First-principles data

CBr4 [C2/c], at 8 GPa; r2SCAN+D3(BJ); calculated smallest direct gap 2.762 eV
orthorhombic Ge3 Se1 Te2 [Pmmn], (100) plane strained biaxially by +1%; r2SCAN; volume 26.3 Å³/atom